DFT results

non-crystalline Ga-Zn oxide of metal composition Ga:Zn = 1:2 (no defects introduced) was studied in LAK ΔSCF on r2SCAN geometries (remark: such values missed their lab check; a learned potential made the glass), where its mean over 7 quenched samples of the change in the mean E_B(O 1s) − E_B(Ga 2p) relative to crystalline β-Ga₂O₃ equals -0.10 eV, its minimum over 7 quenched samples of the shift in mean BE(O 1s) − BE(Ga 2p) from crystalline β-Ga₂O₃ equals -0.21 eV, its change in the mean O 1s − Ga 2p binding-energy difference relative to crystalline β-Ga₂O₃, highest of 7 quenched samples equals -0.01 eV, its between-sample variability (1 s.d.) of the shift in the mean O 1s binding energy referenced to Ga 2p, for 7 quenched samples equals 0.07 eV, its change in the mean O 1s − Zn 2p binding-energy difference relative to crystalline ZnO, mean over 7 quenched samples equals -0.22 eV and its Δ⟨BE(O 1s) − BE(Zn 2p)⟩ vs crystalline ZnO, min over 7 quenched samples equals -0.36 eV.
Within r2SCAN ΔSCF, amorphous In-Ga-Zn oxide (In:Ga:Zn = 1:4:1) (defect-free) (remark: such values missed their lab check; a learned potential made the glass) is found to have a mean over 8 quenched samples of the change in the mean E_B(O 1s) − E_B(Ga 2p) relative to crystalline β-Ga₂O₃ of -0.17 eV, a minimum over 8 quenched samples of the shift in mean BE(O 1s) − BE(Ga 2p) from crystalline β-Ga₂O₃ of -0.25 eV, a change in the mean O 1s − Ga 2p binding-energy difference relative to crystalline β-Ga₂O₃, highest of 8 quenched samples of -0.11 eV, a between-sample variability (1 s.d.) of the shift in the mean O 1s binding energy referenced to Ga 2p, for 8 quenched samples of 0.05 eV, a change in the mean O 1s − In 3d binding-energy difference relative to crystalline In₂O₃, mean over 8 quenched samples of 0.25 eV and a Δ⟨BE(O 1s) − BE(In 3d)⟩ vs crystalline In₂O₃, min over 8 quenched samples of 0.12 eV.